DFT results

1. trigonal hafnium tungstate (space group P3̄m1), +1.6% biaxial strain in the (0001) plane, other dimensions held: HSE06+BSE exciton binding energy (lowest direct state) 1.448 eV, lowest dipole-allowed exciton energy 4.006 eV, n_BSE(589 nm) 1.968
2. rhombohedral LaAlO3 (space group R-3c): HISS calculated electronic band gap 6.09 eV; vs measured: band gap = 5.6 eV (perovskite)
3. cubic Cu₃MgB (space group Pm3̄m): DFT-LDA lowest q = 0 optical phonon frequency ν_opt (minus sign if imaginary) -31.06 cm⁻¹
4. orthorhombic Mg₂BaSeS₂ (space group Immm): HSE06 hybrid DFT mean Se–neighbor distance (2 nearest neighbors) 2.605 Å
5. tetragonal platinum(II) sulfate (space group I4̄): GGA-PBEsol (remark: without LO-TO splitting) ω_max(Γ) 1046 cm⁻¹
6. CsRbK2Cd4As4 (space group C2/m): GGA-PBEsol lowest q = 0 optical phonon frequency ν_opt (minus sign if imaginary) 32.03 cm⁻¹
7. cubic Tl₄AsBi₃ (space group P4̄3m): SevenNet-0 (machine-learned potential) VRH shear modulus G 7.76 GPa, E_Hill 21.74 GPa, elastic stiffness c11 44.72 GPa, elastic stiffness c12 32.07 GPa, elastic stiffness c44 8.90 GPa, Poisson's ratio (Voigt–Reuss–Hill average) 0.400
8. rhombohedral AgRbF₆ (space group R3̄m), at 1.5 GPa: r2SCAN meta-GGA static dielectric constant κ 4.3
9. tetragonal Ga₂TiMg (space group P4/mmm), on the lattice of MgZrGa2: TASK density of states within about 0.2 eV of the Fermi energy 0.369 states/eV per atom, average vF 5.481 10⁵ m/s
10. cubic CuPdLaCa (space group F4̄3m): r2SCAN meta-GGA density of states within about 0.2 eV of the Fermi energy 0.628 states/eV per atom, average vF 5.227 10⁵ m/s, isotropically averaged Drude plasma energy 4.591 eV, (ρλ)_avg over directions 12.73 10⁻¹⁶ Ω m²
11. orthorhombic Cd₃BeSe₂Te₂ (space group Fmm2): MACE-MPA-0 (machine-learned potential) V/N 29.3 Å^3/atom
12. TaNbAl4 (space group F-43m): PET-MAD-S 1.6 (machine-learned potential) VRH shear modulus G 105.2 GPa, E_Hill 256.3 GPa, elastic stiffness c11 293.5 GPa, elastic stiffness c12 80.72 GPa, elastic stiffness c44 104.4 GPa, Poisson's ratio (Voigt–Reuss–Hill average) 0.218
13. monoclinic Ga₂AlP₂Sb (space group Cm), -2% biaxial strain in the (100) plane: r2SCAN meta-GGA (remark: without LO-TO splitting) ω_max(Γ) 442 cm⁻¹
14. cubic LaBa₃ (space group Fm3̄m): AM05 calculated electronic band gap 0.00 eV
15. CoPdO₂ delafossite, +0.5% uniaxial strain along [0001]: PET-OMat-S (machine-learned potential) V/N 10.5 Å^3/atom
16. tetragonal GaZnAu₂La (space group I4̄m2): r2SCAN+D3(BJ) density of states within about 0.2 eV of the Fermi energy 0.603 states/eV per atom